{"formula": "Al4PSbAs2", "sg": "I-4", "case": "+1.6% biaxial strain in the (001) plane", "xc": "PBE0", "computed band gap [eV]": 2.32}
{"formula": "Cd1 Li1 O4 P1", "sg": "Pnma", "xc": "PBE0@PBE", "computed band gap [eV]": 5.93}